Computed values

Within r²SCAN, tetragonal Ru3Sr7O13(001) (#123) is found to have a surface energy of 0.76 J/m².
hexagonal ZrLiSe2 (#194) was studied in r²SCAN, where its volume equals 20.2 Å³ per atom.
GdY3O6 (Ia-3) was studied in HSE06, where its calculated band gap equals 5.49 eV.
tetragonal Be2Si2C3 (#119) was studied in a fit to the RPA's screening (on r2SCAN's bands), where its inverse range of the screening equals 1.44 Å⁻¹.
Within revTPSS, cubic Pb2Ca6ON (#225) is found to have a formation energy of -1.22 eV per atom.
Within r²SCAN, monoclinic Ti2HfGeO8 (#5) is found to have a magnetic moment of 0.00 μB per atom.
Within HSE06, triclinic ScAsS4 (#2) is found to have a volume of 26.5 Å³ per atom.
Within r²SCAN, the (10-10) surface of Ni11GaGe4Si2O24 (P-3m1) is found to have a surface energy of 1.58 J/m².
monoclinic NbTeS4 (#14) was studied in vdW-DF3-opt2, where its magnetic moment equals 0.00 μB per atom.
Within r2SCAN+rVV10, hexagonal W2VCsS6 (#189) is found to have a bulk modulus of 49 GPa.
tetragonal CuCaB3As(001) (#139) was studied in r²SCAN, where its surface energy equals 0.91 J/m².
Within r²SCAN, hexagonal TaS (#187) is found to have a root-mean-square Fermi velocity of 6.93 10⁵ m/s, a plasma frequency along a of 6.28 eV, a plasma frequency along b of 6.28 eV and a plasma frequency along c of 8.03 eV.
Within r²SCAN, tetragonal Pb5Te4I(101) (#87) is found to have a work function of 3.74 eV.
tetragonal AlSiC2 (#115) was studied in r²SCAN, where its shear modulus equals 104 GPa and its Young's modulus equals 262 GPa.
Pd4Be7Si (P-3m1) (spin-orbit: if heavy) was studied in linear response in r2SCAN, where its electron-phonon coupling λ equals 0.50.
Within r²SCAN, tetragonal Al7Os4Ge (#99) is found to have a formation energy of -0.49 eV per atom.
tetragonal MgP4 (#92) was studied in QSGW with the vertex, where its band gap by QSGW with the vertex equals 2.34 eV and its least direct gap by QSGW with the vertex equals 2.37 eV.
Within r²SCAN, Na4ZnO3 (Cc) is found to have a static dielectric constant of 8.8.
Within HSE06, tetragonal MgLiSb (#129) is found to have a calculated band gap of 1.23 eV.
monoclinic SrGe5P6Se18 (#7) was studied in HSE06, on the structure from r2SCAN+rVV10, of the electrons alone, at long wavelengths, where its birefringence in HSE06 equals 0.242 and its refractive index in HSE06 equals 2.744.
Within r2SCAN+rVV10, cubic SnO(100) (#198) is found to have a surface energy of 0.62 J/m².
Within r²SCAN, the (001) surface of Pb4Zr3TiO12 (P21) is found to have a surface energy of 0.80 J/m².
Within r²SCAN, tetragonal ScLuH2O2 (#115) (temperature: 300, grain: 20) is found to have a lattice thermal conductivity along c at 300 K by the Boltzmann equation in r2SCAN of 11.17 W/(m K).
orthorhombic CrZrNdB6 (#55) was studied in r²SCAN (remark: 4f moments left out), where its magnetic moment equals 0.00 μB per atom.
monoclinic Ga5ScLa2O12 (#5) was studied in HSE06, where its calculated band gap equals 5.09 eV.
tetragonal AlCoZnO4 (#91) (temperature: 300) was studied in HSE06, where its lattice thermal conductivity in its best direction at 300 K by the Boltzmann equation in HSE06 equals 39.63 W/(m K), its mean lattice thermal conductivity with one isotope of each element at 300 K by the Boltzmann equation in HSE06 equals 39.12 W/(m K), its share of the heat-carrying phonons' scattering that is by four-phonon collisions at 300 K by the Boltzmann equation in HSE06 equals 2.3 %, its free path beyond which half of the heat is carried at 300 K by the Boltzmann equation in HSE06 equals 194.1 nm, its lattice thermal conductivity along a at 300 K by the Boltzmann equation in HSE06 equals 36.92 W/(m K) and its lattice thermal conductivity along b at 300 K by the Boltzmann equation in HSE06 equals 36.92 W/(m K).
Within DD-RSH-CAM with spin-orbit coupling, rhombohedral BaSeO3 (#160) is found to have a calculated band gap of 5.14 eV.
tetragonal GaAgSi2P4 (#82) was studied in r²SCAN, where its formation energy equals -0.25 eV per atom.
Within r²SCAN, monoclinic Sc5YN6 (#12) is found to have a bulk modulus of 203 GPa.
Within r2SCAN+rVV10, orthorhombic Ga2InN3 (#33) is found to have a formation energy of -0.51 eV per atom.
rhombohedral InS (#166) was studied in HSE06, where its calculated band gap equals 1.61 eV. Experimentally, InS (orthorhombic, Pnnm) has a band gap of 2.07 eV (4.2 K).
Within r²SCAN, SrHo2PtO5 (P4/mbm) is found to have a formation energy of -2.98 eV per atom.